Computed values

Within r²SCAN, Agᵢ in NbSi₂ (P6₂22) (remark: not checked against measurements) is found to have a solution energy of Ag relative to bulk Ag of 4.96 eV. Within DD-PBE0 on r2SCAN geometries, an extra Ir atom in amorphous Zn2SiO4 (charge -1, Fermi level at mid-gap, mean over cells' lowest sites) (remark: not checked against measurements; a learned potential made the glass) is found to have a solution energy relative to an isolated Ir atom of -1.58 eV. V on Al's site in Ti2AlN (P63/mmc) was studied in optB86b-vdW on r2SCAN geometries (remark: not checked against measurements), where its solution energy of V relative to bulk V and bulk Al equals 1.48 eV. Within r2SCAN+rVV10 on rescaled r2SCAN geometries, the V_Nb–F complex in NbB₂ (P6/mmm) (F in 1-fold B coordination, displaced host B, vacancy-formation cost included, F sourced from HF → H₂ release, removed Nb to elemental Nb) (remark: not checked against measurements; the real crystal is probably full of vacancies, unlike this ideal one) is found to have an energy of solution ΔE_sol (ZPE not included) of 4.07 eV and an energy of solution corrected for zero-point vibrations using r2SCAN frequencies of 4.05 eV. Ni on Al's site in Ru2Al3 (I4/mmm) (the lowest of the inequivalent sites, rich limits set by the pure elements or spontaneous vacancies, ignoring other compounds) was studied in r²SCAN (remark: not checked against measurements), where its heat of solution of bulk nickel at the Ru-rich limit equals 0.49 eV and its heat of solution of bulk nickel at the Al-rich limit equals 1.77 eV. Within rev-vdW-DF2 on r2SCAN+rVV10 geometries, one NH3 molecule in SiN:H (Si-rich, amorphous, H content 13 at.%, model Si₅₂N₅₆H₁₆) (at the minimum-energy site of one simulation cell, centre 2.41 Å from the closest atom of the guest-free glass, closest contact H···H = 2.11 Å) (remark: not checked against measurements; the glass is a bond-switching model; for the intact gas, which may also react with the glass) is found to have a solution energy E_sol (gas-phase reference, negative = bound) of -0.41 eV. Within PBEsol on r2SCAN geometries, Fe_C in Ti₃SiC₂ (P6₃/mmc) (remark: not checked against measurements) is found to have a Fe impurity formation energy, referenced to bulk Fe and diamond of 4.74 eV. Within PBEsol on r2SCAN geometries, Rh_Si in Ni₃Si (Pm3̄m) (chemical potentials bounded by the elemental phases or spontaneous vacancy formation, competing compounds not considered) (remark: not checked against measurements) is found to have a heat of solution of bulk rhodium at the Ni-rich limit of 1.18 eV and a heat of solution of bulk rhodium at the Si-rich limit of 3.30 eV. Within PBEsol on rescaled r2SCAN geometries, the V_Ta–Cl complex in TaSi₂ (P6₂22) (Cl coordinated by 5 Si and 1 Ta, vacancy formation energy included, Cl referenced to Cl₂ gas and removed Ta to elemental Ta) (remark: not checked against measurements) is found to have an energy of solution ΔE_sol (ZPE not included) of 5.30 eV and an energy of solution corrected for zero-point vibrations using r2SCAN frequencies of 5.33 eV. an extra Ta atom in amorphous Si3N4 (charge +2, Fermi level at mid-gap, mean over cells' lowest sites) was studied in r2SCAN+rVV10 on r2SCAN geometries (remark: not checked against measurements; a learned potential made the glass; the guest binds to a flaw of the glass in some cells), where its solution energy relative to bulk Ta equals 1.95 eV and its solution energy relative to an isolated Ta atom equals -6.35 eV. Nbᵢ in MoN (Pnma) was studied in optB86b-vdW on r2SCAN geometries (remark: not checked against measurements; the perfect host can distort, which makes this less sure; it pushes an atom of Mo off its site), where its solution energy of Nb relative to bulk Nb equals 6.86 eV. an extra Nb atom in amorphous Ni55W45 (relaxed from the largest voids, mean over sites) was studied in RPBE on r2SCAN geometries (remark: not checked against measurements; a learned potential made the glass), where its solution energy relative to bulk Nb equals 0.02 eV. Within HSE06 on r2SCAN geometries, one excess Mn atom in hydrogenated a-SiN at 20 at.% H (q = +2, E_F = E_g/2 above the VBM, average of the lowest-energy sites of all cells) (remark: not checked against measurements; the glass is a bond-switching model; the guest binds to a flaw of the glass in some cells) is found to have a solution energy relative to an isolated Mn atom of -1.45 eV. Within PBEsol on r2SCAN geometries, an added Ir atom in a-GeSe (q = +2, E_F = E_g/2 above the VBM, average of the lowest-energy sites of all cells) (remark: not checked against measurements; a learned potential made the glass; charge or spin leaves the guest in some cells) is found to have a solution energy relative to bulk Ir of -0.18 eV and a solution energy relative to an isolated Ir atom of -8.56 eV. Be_W in WC (P6̄m2) was studied in PBEsol on r2SCAN geometries (remark: not checked against measurements; may not be converged with the cell's size), where its solution energy of Be relative to bulk Be and bulk W equals 4.69 eV. Within optB86b-vdW on r2SCAN geometries, interstitial In in TaN (P-6m2) (remark: not checked against measurements; it pushes an atom of N off its site) is found to have a solution energy of In relative to bulk In of 15.07 eV. Feᵢ in NbN (P6̄m2) was studied in r²SCAN (remark: not checked against measurements), where its solution energy of Fe relative to bulk Fe equals 6.75 eV. Within r²SCAN, K on Ta's site in Ta4N5 (I4/m) (remark: not checked against measurements) is found to have a solution energy of K relative to bulk K and bulk Ta of 5.11 eV. an interstitial Sn atom in organosilicate glass (SiCOH) with one methyl per three Si atoms (q = +1, E_F = E_g/2 above the VBM, average of the lowest-energy sites of all cells) was studied in HSE06 on r2SCAN geometries (remark: not checked against measurements; the glass is a bond-switching model), where its solution energy relative to an isolated Sn atom equals -0.70 eV. Br trapped at a vacancy of Al in IrAl (Pm-3m) (Br next to 8 Ir and 6 Al, including the vacancy's formation, Br taken from Br2 gas, removed Al referred to the pure element) was studied in r²SCAN (remark: not checked against measurements; the real crystal is probably full of vacancies, unlike this ideal one), where its energy of solution ΔE_sol (ZPE not included) equals 7.13 eV and its zero-point-corrected energy of solution ΔE_sol equals 7.15 eV. Within PBEsol on r2SCAN geometries, an added Re atom in a-Ni₆₀Nb₄₀ (largest interstitial voids as initial sites, relaxed, arithmetic mean over sites) (remark: not checked against measurements; a learned potential made the glass) is found to have a solution energy relative to bulk Re of 0.58 eV and a solution energy at the easiest hop's saddle against bulk Re of 2.24 eV. an added Mo atom in a-SrTiO₃ (q = +1, E_F = E_g/2 above the VBM, average of the lowest-energy sites of all cells) was studied in PBEsol on r2SCAN geometries (remark: not checked against measurements; a learned potential made the glass), where its solution energy relative to bulk Mo equals 1.64 eV and its solution energy relative to an isolated Mo atom equals -5.48 eV. Fe_N in V₂N (P3̄1m) (most favorable crystallographically distinct site) was studied in RPBE on r2SCAN geometries (remark: not checked against measurements), where its dissolution energy of Fe with bulk Fe and N₂ as reference states equals 4.81 eV. Li_W in W (Pm3̄n) (most favorable crystallographically distinct site) was studied in r²SCAN (remark: not checked against measurements), where its solution energy of Li relative to bulk Li equals 2.10 eV. an added Rh atom in a-Al₂SiO₅ (q = -1, E_F = E_g/2 above the VBM, average of the lowest-energy sites of all cells) was studied in r2SCAN+rVV10 on r2SCAN geometries (remark: not checked against measurements; a learned potential made the glass), where its solution energy relative to bulk Rh equals 3.50 eV and its solution energy relative to an isolated Rh atom equals -2.29 eV. Y_Ta in TaC (Fm3̄m) was studied in PBEsol on r2SCAN geometries (remark: not checked against measurements), where its solution energy of Y relative to bulk Y and bulk Ta equals 0.69 eV. Ga_Ti in TiSi (Pnma) was studied in PBEsol on r2SCAN geometries (remark: not checked against measurements), where its solution energy of Ga relative to bulk Ga and bulk Ti equals 3.57 eV. Within r2SCAN+rVV10 on r2SCAN geometries, an added W atom in a-GeS₂ (charge state 0, averaged over the lowest-energy site in each cell) (remark: not checked against measurements; a learned potential made the glass; the guest binds to a flaw of the glass in some cells) is found to have a solution energy relative to bulk W of -1.15 eV and a solution energy relative to an isolated W atom of -9.50 eV. Within PBEsol on rescaled r2SCAN geometries, Clᵢ in TiB₂ (P6/mmm) (ground-state configuration, Cl adjacent to 1 B and 3 Ti, Cl₂ gas as the Cl reservoir) (remark: not checked against measurements) is found to have an energy of solution ΔE_sol (ZPE not included) of 11.47 eV and an energy of solution corrected for zero-point vibrations using r2SCAN frequencies of 11.55 eV. Within rev-vdW-DF2 on r2SCAN+rVV10 geometries, one Kr atom in amorphous-phase TiSi₂O₆ (lowest-energy interstitial site of one cell, centre 3.24 Å from the nearest pristine host atom, shortest contact with the host Kr···O 3.35 Å) (remark: not checked against measurements; a learned potential made the glass; bonds of the glass change) is found to have a solution energy E_sol (gas-phase reference, negative = bound) of -0.31 eV. One bromine atom captured by a single vacancy in Pt (Fm3̄m) (bromine uptake from HBr with H₂ evolution, at a site bordered by 12 Pt, counting the cost of creating the vacancy) was studied in r2SCAN+rVV10 on rescaled r2SCAN geometries (remark: not checked against measurements; run without spin, though r2SCAN would give the crystal moments), where its energy of solution ΔE_sol (ZPE not included) equals 3.25 eV and its energy of solution corrected for zero-point vibrations using r2SCAN frequencies equals 3.25 eV. an added Ag atom in a-HfSiO₄ (q = +1, E_F = E_g/2 above the VBM, average of the lowest-energy sites of all cells) was studied in r2SCAN+rVV10 on r2SCAN geometries (remark: not checked against measurements; a learned potential made the glass), where its solution energy relative to bulk Ag equals 0.56 eV and its solution energy relative to an isolated Ag atom equals -2.61 eV.